When AlAs (F-43m) with Se on 6.25% of the As sites (1.4×10²¹ cm⁻³) (periodic array of neutral dopants, at the undoped r2SCAN lattice, no spin-orbit coupling) is calculated with HSE06 on r²SCAN geometries (remark: this method missed its lab check), the m*_opt (undoped host, rigid bands, same electron concentration) is 0.427 m₀ and the unscreened ħω_p (undoped host, rigid bands, same electron concentration) is 2.10 eV.
We ran LAK on r²SCAN geometries on GaP (F-43m) with C on 6.25% of the P sites (1.5×10²¹ cm⁻³) (periodic array of neutral dopants, at the undoped r2SCAN lattice, no spin-orbit coupling) (remark: the same calculation in HSE06 missed its lab check) and found that its optical m* (undoped host, RBA, same hole density p) is 0.510 m₀ and its unscreened ħω_p (undoped host, rigid bands, same hole concentration) is 2.04 eV.